Calculated properties

[DFT-PBEsol] titanium orthosilicate in No. 3, ε = +2.25% along [010], all other strain components zero: energy relative to the unstrained cell = 1.004 meV/atom, uniaxial stress, positive in tension = 1.081 GPa
[MACE-MPA-0+D3(BJ) (machine-learned potential)] zinc-blende CdSe in F-43m: longitudinal speed of sound in a polycrystal = 3.260 km/s, transverse speed of sound in a polycrystal = 1.412 km/s, elastic Debye temperature = 154.7 K [experiment: CdSe (P63mc): longitudinal speed of sound 3.57 km/s (single crystal, low temperature, resonant Brillouin scattering), transverse speed of sound 1.59 km/s, Debye temperature 181 K]
[SevenNet-0 (machine-learned potential)] Ge11Sn in P3m1: bulk modulus = 42 GPa
[DFT-PBE] ordered BaSnSe₁.₅Te₁.₅ in No. 8: formation energy = -0.89 eV/atom